Simulation summary

RPBE//r2SCAN+rVV10 run on Cl-terminated Si(100)-(2×1) (one Cl per dimer atom), etch step (*Si)2SiCl2 + H2O(g) → (*Si)SiCl2(OH) + *SiH (H2O breaking the Si-Si back bond; once the site has reacted with 1 Cl2), in-plane cell area of 1.18 nm² (remark: not checked against measurements; includes the strain of a crowded layer) finished: adsorption energy ΔE_ads of the unreacted species (more negative = more strongly bound) = 0.09 eV, energy change on forming the product from the separated reactants = -0.90 eV
HSE06-D3(BJ)//r2SCAN+rVV10 with a CCSD(T) cluster correction run on α-cristobalite SiO2(101) with 4.9 single silanols per nm², etch step (*O)3Si(SH) + HF(g) → (*O)2SiF(SH) + *OH (HF breaking the Si-O back bond), 1.63 nm² cell (remark: not checked against measurements) finished: adsorption energy ΔE_ads of the unreacted species (more negative = more strongly bound) = -0.51 eV, energy change on forming the product from the separated reactants = 0.67 eV